the reaction Ru(C2H5)Cp(CO)2* → Ru(C2H5)Cp(CO)* + CO* on Ru(0001) precovered with 1.3 (Cp) per nm² (1.59 nm² cell) was studied in rev-vdW-DF2, where its Ru-C distance in the transition state (breaking bond) equals 2.38 Å, its magnitude of the transition state's imaginary frequency (rigid slab) equals 51 cm-1, its net Bader charge on the adsorbate in the transition state equals -0.82 e and its zero-point correction to the forward barrier equals -0.03 eV.